{"formula": "HfO2/SiO2 on Si0.75Ge0.25(001) strained to Si", "case": "mean line of the regular Hf atoms inside the amorphous HfO2 in a stack", "xc": "PBEsol on HSE06 geometries", "remark": "one small model of the interface; the alloy is an ordered stand-in; the frozen core made Hf's shifts 21% too large in test molecules", "σ(ΔEB) over atoms for Hf 4f (initial state) [eV]": 0.19}